{"compound": "rhombohedral AlGa3Mg2O8", "space_group": "R-3m", "method": "LDA", "remark": "doubtful: it includes the strain energy of another functional's geometry", "energy of mixing from MgAl2O4 and MgGa2O4 in the Fd-3m structure [meV/atom]": 5.397}
{"compound": "monoclinic CuInSTe", "space_group": "Cc", "system": "(010) face, 8.2-Å-thick slab", "method": "PET-MAD-S 1.6 (machine-learned potential)", "surface energy [J/m²]": 0.4}
{"compound": "monoclinic Mo2SSe2Te", "space_group": "Cm", "system": "2D form, 4L", "method": "r2SCAN+rVV10", "remark": "doubtful", "ionization energy [eV]": 4.9}
{"compound": "rhombohedral AuCa4Pd2", "space_group": "R-3m", "method": "r²SCAN", "lattice constant a [Å]": 5.005, "lattice constant c [Å]": 24.49}